First-principles data

Compound; Space group; Method; Remark; Mean electron effective mass [electron masses]
cesium magnesium beryllium bromide CsMgBeBr5; No. 1; DFT-r2SCAN; -; 0.36
barium cadmium oxide BaCdO2; No. 166; DFT-HSE06; -; 0.29
kesterite SnAg2CdS4; -; r2SCAN+rVV10; -; 0.13
RbKAu2C4; P-4m2; DFT-r2SCAN; -; 0.31
barium lead tungsten oxide BaPbWO6; No. 149; HLE17; -; 0.61
Ge5S2Se2Te; No. 160; DFT-PBEsol; doubtful: it relaxed to a cell whose proportions differ from the given one's by over 8%; 0.13
strontium magnesium sulfide Sr2MgS3; No. 164; DFT-PBEsol; -; 0.42
Mg2ZnN2; C2/m; DFT-PBEsol; -; 0.17
lithium magnesium zinc arsenide Li2MgZnAs2; No. 115; DFT-PBEsol; -; 0.09
magnesium indium oxide Mg2In2O5; No. 160; DFT (LDA); -; 0.23
HgPb4S2Se3; No. 160; r2SCAN+rVV10; -; 0.74
lithium bismuth sulfide Li3BiS4; No. 121; DFT-PBEsol; doubtful; 0.68
Cd2KCsAsP; No. 12; HISS; -; 0.10
Cs3VO4 (cesium orthovanadate); No. 44; DFT (LDA); -; 0.72
mercury lead sulfide Hg3PbS4; No. 215; MS1; -; 0.50
Al4PAs2Sb; R3m; DFT-r2SCAN; -; 0.33